Calculated properties

Crystal	Symmetry	System	Theory	Remark	Result
gas-phase dissociation 4-NCC6H4NH2⁻ → C7H5N2 (SMILES N#Cc1ccc([NH])cc1) + H⁻	-	parent molecule: 4-aminobenzonitrile	ωB97M-V//ωB97X-D3(BJ)	not checked against measurements; more diffuse functions might bind the anion more; the ion is at best metastable; a dipole-bound anion wouldn't show in this basis	dissociation energy at 0 K 2.99 eV
clean Ru(0001)	-	tricarbonyl(trimethylenemethane)ruthenium adsorbed on a full inhibitor layer of ethanethiol (bound by EtSH → C2H5S* + ½ H2; 6.3 per nm²), less one molecule per cell,, supercell area 1.57 nm², p_gas = 10 Pa	transition-state theory on r2SCAN+rVV10	not checked against measurements; with estimated vibrations	log10 of the equilibrium fractional coverage by the intact molecule, ignoring reactions (250 °C) -9.5
polar orthorhombic (Pca21) HfO2 with Sc on 12.5% of the cation sites and compensating vacancies on 3.12% of the O sites	-	stress-free, one quasi-random Hf28Sc4O62 cell, single domain, axis 1 the long one and 3 along the polarization as counted from fluorite	DFT-LDA	not checked against measurements	elastic constant C44 79 GPa; elastic constant C55 79 GPa; elastic constant C66 116 GPa
a single Ru adatom on W(110) with Pb in a quarter of its top layer	-	-	transition-state theory on PBEsol with r2SCAN+rVV10's prefactor	not checked against measurements; the adatom is metastable, as it's lower once it enters or rearranges the surface; the added element's arrangement is assumed; the prefactor is assumed, and may be tenfold off	rate per path of exchange with a surface atom (25 °C) 7.8e-12 s⁻¹; rate per path of exchange with a surface atom (100 °C) 3.7e-07 s⁻¹; rate per path of exchange with a surface atom (250 °C) 0.080 s⁻¹; rate per path of exchange with a surface atom (400 °C) 72 s⁻¹
Si(nPr)Cl3 adsorbed on Si(100)-(2×1), with one Cl on each dimer atom	-	non-dissociative adsorption, θ = 0.85 nm⁻²	HSE06-D3//r2SCAN+rVV10	not checked against measurements	adsorption energy (negative if bound) -0.47 eV
free-standing (010) slab of antipolar orthorhombic (Pbca) Hf0.5Zr0.5O2 with 6 cation layers	-	layered order with alternate Hf and Zr planes, 10.0 × 5.2 × 5.1 Å reference cell for indices, +3% biaxial lattice strain, no surface passivation	PBEsol on r2SCAN+rVV10 geometries	not checked against measurements; it may have no barrier to the lower form; only metastable	surface energy (mean of both faces, relative to the equally strained crystal) 1.39 J/m2; energy relative to the bulk monoclinic (P21/c) phase without strain 509.5 meV per cation; magnitude of the difference between its faces' vacuum levels 0.38 eV
monoclinic hafnium oxide	P21/c	V_O–In_Hf complex, charge -2, spin 1/2, on the O site with 3 Hf at a mean 2.08 Å, about C1 symmetry, nucleus: Hf with 7 O at 2.05 to 2.23 Å, 3.42 Å from the atom with the most spin	r2SCAN on HSE06 geometries	hardly checked against measurements for such a metal; the orbital term is left out, and may be large; the isotropic part lacks core polarization	isotropic ¹⁷⁷Hf hyperfine coupling a 20.5 MHz; axial ¹⁷⁷Hf hyperfine coupling b (A∥ = a + 2b) -0.67 MHz
TiN (titanium nitride)	Fm-3m	isolated [111] wire in vacuum, 0.79 nm in diameter,, modeled as a periodic Ti19N19 cell of 38 atoms	PBEsol on rescaled r2SCAN geometries	this method missed its lab check on elements' work functions	work function 3.23 eV
dissociative electron attachment to gas-phase HfF3 yielding F⁻ and HfF2	-	-	ωB97M-V//ωB97X-D3(BJ)	not checked against measurements; the spin-orbit correction may lower a closed shell slightly too much	thermochemical threshold energy at 0 K 3.24 eV
wurtzite-type Al0.75Sc0.25N containing Ge at 12.5% of cation sites and charge-balancing cation vacancies at 4.17% of cation sites	-	fully relaxed Al28Sc12Ge6N48 supercell, one special quasi-random structure	HSE06 hybrid DFT	-	static permittivity perpendicular to c (at fixed strain) 9.31; static permittivity along c (at fixed strain) 14.68
amorphous-phase Y2Si2O7	-	reaction Y-O + HF → Y-F + H-O of one molecule with one Y-O bond, attack at the Y of one YO7 unit, on a typical 2.44 Å bond whose leaving O is linked to 1 Si and 2 Y at 102° and 136° to it	rev-vdW-DF2 on r2SCAN+rVV10 geometries	the same calculation in r2SCAN+rVV10 missed its lab check on reaction energies; a learned potential made the glass; other bonds change too; the search is unsure in glasses with a metal; the molecule falls apart with no barrier	reaction energy (from the free gas and the empty glass, negative if favourable) -0.39 eV
surface reaction cyclo[CH(SiI2)CHCHCHCH](ads) → cyclo[CH(SiI)CHCHCHCH](ads) + I(ads) on PtSi(011) (Si termination, b < a < c setting)	-	-	optB88-vdW//rev-vdW-DF2	not checked against measurements	reaction energy (each species adsorbed separately) -0.31 eV
wurtzite GaN with Sc on 8.33% of the cation sites	-	(0001) film at +1% biaxial strain, one quasi-random Ga44Sc4N48 cell	DFT-LDA	not checked against measurements	longitudinal sound speed along c at open circuit 7.67 km/s
bulk ZnO (P63mc) in which silicon occupies 2.78% of the zinc positions (impurity density 1.2×10²¹ cm⁻³)	-	periodic dopants in the neutral charge state, lattice vectors of the r2SCAN-relaxed undoped host, spin-orbit effects omitted	r2SCAN meta-GGA	the same calculation in HSE06 missed its lab check	theoretical change in the band gap (undoped host with as many electrons in jellium) -0.050 eV; rise of the absorption edge (undoped host with as many electrons in jellium) 1.854 eV; optical effective mass (undoped host with as many electrons in jellium) 0.565 m_e; unscreened plasma energy (undoped host with as many electrons in jellium) 2.40 eV
amorphous Al2O3 bearing 7.2 OH per nm², with adsorbed SiH2Cl2	-	non-dissociative adsorption, θ = 0.90 nm⁻²	r2SCAN+rVV10	not checked against measurements; one small patch, and a learned potential made the glass; the surface is metastable, as it has a lower form; a bond of the surface opens	adsorption energy (negative if bound) -1.12 eV
amorphous In-Ga-Zn oxide (In:Ga:Zn = 1:2:1)	-	Ga atom (neighbours O at 1.82, 1.83 and 1.90 Å; H at 2.20 Å; nearest metal Zn at 2.74 Å; 1.72 Å from the defect) with the most spin in its sphere at an O vacancy holding one H (charge 0; as H on metal; the missing O was bonded to 1 In, 2 Ga and 1 Zn; nearest metals Ga at 1.7 Å, In at 1.8 Å, Ga at 2.1 Å, Zn at 2.6 Å and Zn at 3.6 Å)	LAK on r2SCAN geometries	not checked against measurements; a learned potential made the glass; the isotropic part lacks core polarization; this form is never the stable one in HSE06	isotropic ⁶⁹Ga hyperfine coupling 1359 MHz; principal ⁶⁹Ga hyperfine value (smallest in size) 1287 MHz; principal ⁶⁹Ga hyperfine value (middle in size) 1292 MHz; principal ⁶⁹Ga hyperfine value (largest in size) 1497 MHz
amorphous WO3 with 4.1 OH per nm² (a model of tungsten's native oxide)	-	reaction O-H* + Hf(NMe2)4 → O-Hf(NMe2)3* + HNMe2 (Hf(NMe2)4 = tetrakis(dimethylamido)hafnium) at a full inhibitor layer of (dimethylamino)trimethylsilane (bound by SiMe3(NMe2) + H* → SiC3H9* + C2H7N; 2.7 per nm²), less one molecule per cell,, 1.46 nm² cell, gas at 10 Pa	transition-state theory on HSE06-D3(BJ)//r2SCAN+rVV10	not checked against measurements; from a constrained structure, not a true saddle; its electronic state is in doubt; may be too low, as electrons probably enter the slab's coarsely sampled conduction band; one patch of a glass that a learned potential made; the top may be a constrained point on the way into the layer; with estimated vibrations	Arrhenius activation energy of the reaction from the adsorbed state (250 °C) 1.80 eV; log10 of the rate constant of the reaction from the adsorbed state in s⁻¹ (250 °C) -7.7; log10 of the reverse rate constant in s⁻¹ (250 °C) 3.6; log10 of the reaction probability per collision (250 °C) -19.5
asymmetric 51.7° grain boundary (6 -8 5)/(2 0 -1) (Σ25) in CsCl-type NiAl	-	-	r2SCAN meta-GGA	may depend on the cell's size	excess volume per area 0.27 Å; shortest Al-Al distance 2.57 Å; shortest Al-Ni distance 2.28 Å; shortest Ni-Ni distance 2.38 Å
*SiFI → *SiI + *F on the Ni/Si-terminated NiSi(111) facet	-	-	harmonic transition-state theory on optB88-vdW//rev-vdW-DF2	the same calculation in rev-vdW-DF2 missed its lab check on barriers	log10 of the backward rate constant in s⁻¹ (300 °C, per site at unit coverages) -1.0
amorphous InGaZnO4	-	Zn atom (bonded to 4 O; 2.88 Å from the defect) at interstitial H (charge -1; as H on metal; nearest metals Ga at 1.6 Å, Zn at 1.8 Å, Zn at 2.9 Å, Zn at 3.2 Å and Zn at 3.3 Å)	r2SCAN meta-GGA	such values missed their lab check; a learned potential made the glass; the structure isn't a minimum in HSE06; usually not the lowest form at this charge	quadrupole coupling C_Q of ⁶⁷Zn -31.9 MHz; field-gradient asymmetry η 0.74
polar orthorhombic (Pca21) Hf0.5Zr0.5O2 with Ti on 12.5% of the cation sites	-	(001) film at 0% biaxial strain, one quasi-random Hf14Zr14Ti4O64 cell	r2SCAN meta-GGA	not checked against measurements	mean static permittivity (at fixed strain) 29.2; static permittivity normal to the film (at fixed strain) 32.3; mean optical permittivity 5.09; static permittivity along the long axis a (at fixed strain) 23.4; static permittivity along b (at fixed strain) 31.8; static permittivity along the polar axis c (at fixed strain) 32.3
NH adsorbed on the N-terminated (10-11) surface of ε-TaN	-	-	optB88-vdW//rev-vdW-DF2	the same calculation in rev-vdW-DF2 missed its lab check	formation energy (against NH3(g) and H2(g)) -1.73 eV
Hf0.5Zr0.5O2 in the monoclinic P21/c structure, Y content 6.25% of cation sites, oxygen-vacancy content 1.56% compensating and 1.56% uncompensated, per oxygen site	-	fully relaxed Hf15Zr15Y2O62 supercell, one special quasi-random structure	r2SCAN+rVV10	-	effective coordination number of O 3.4; mean bond length of O 2.137 Å
the gas-phase protolysis RhCl3 + HI → RhCl2I + HCl	-	-	PW6B95-D3(BJ)//ωB97X-D3(BJ)	the same calculation in ωB97M-V missed its lab check on transition metals' reaction enthalpies; a ground state's spin is unsure	reaction enthalpy at 298 K -66.8 kJ/mol
reaction acac* → CH3C(CH)O* + CH3CO* on Al-terminated RuAl(100)	-	acac: acetylacetonate	rev-vdW-DF2	this method missed its lab check	activation barrier from the adsorbed reactant 0.46 eV
the gas-phase reaction HfCp2Cl2 + SiH3NHSiH3 → Hf(N(SiH3)2)CpCl2 + CpH	-	second reactant: a molecular model of an imide bridge; surface modeled: silicon nitride	transition-state theory with Eckart tunneling on PBE0-D3(BJ)//ωB97X-D3(BJ)	not checked against measurements	log10 of the rate constant in cm³ molecule⁻¹ s⁻¹ (100 °C, high-pressure limit) -32.1; log10 of the rate constant in cm³ molecule⁻¹ s⁻¹ (200 °C, high-pressure limit) -28.8; log10 of the rate constant in cm³ molecule⁻¹ s⁻¹ (300 °C, high-pressure limit) -26.6; log10 of the rate constant in cm³ molecule⁻¹ s⁻¹ (400 °C, high-pressure limit) -25.0
dissociative electron attachment to gas-phase V(CF3)Cl3 yielding Cl⁻ and V(CF3)Cl2	-	-	ωB97M-V//ωB97X-D3(BJ)	not checked against measurements	thermochemical threshold energy at 0 K -0.45 eV
gas-phase reaction VOCl3 + HF → VOFCl2 + HCl	-	-	ωB97M-V//PBE0-D3(BJ)	not checked against measurements; the barrier from the reactants' complex may be much higher	activation enthalpy at 298 K (one step, from separated reactants) 45.5 kJ/mol; Gibbs energy of activation at 298 K and 1 bar (one step, from separated reactants) 86 kJ/mol; Gibbs energy of activation at 500 K and 1 bar (one step, from separated reactants) 114 kJ/mol; Gibbs energy of activation at 700 K and 1 bar (one step, from separated reactants) 142 kJ/mol
gas-phase ion-pair formation e⁻ + RhCp(C2Me2) → Rh(C2Me2)⁺ + Cp⁻ + e⁻	-	C2Me2: 2-butyne	PBE0-D3(BJ)//ωB97X-D3(BJ)	not checked against measurements; a ground state's spin is unsure	thermochemical threshold energy at 0 K 8.98 eV
the reaction CH3NCH2* → CH3NCH* + H* on Cu(111)	-	-	harmonic transition-state theory on optB88-vdW//rev-vdW-DF2	the same calculation in rev-vdW-DF2 missed its lab check on barriers	log10 of the forward rate constant in s⁻¹ (200 °C) 1.6; log10 of the forward rate constant in s⁻¹ (300 °C) 3.5; log10 of the forward rate constant in s⁻¹ (400 °C) 4.9; log10 of the backward rate constant in s⁻¹ (300 °C, per site at unit coverages) 6.8; log10 of the reaction probability per collision from the gas (300 °C) -6.2
H atom loss from gaseous V(O)H3 to form V(O)H2	-	-	PBE0-D3(BJ)//ωB97X-D3(BJ)	not checked against measurements	bond dissociation energy at 0 K 1.95 eV
H⁺ fragment ion production via e⁻ + SnH(OH)2 → Sn(OH)2 + H⁺ + 2e⁻ in the gas phase	-	-	CCSD(T)//ωB97X-D3(BJ)	not checked against measurements	thermochemical threshold energy at 0 K 14.47 eV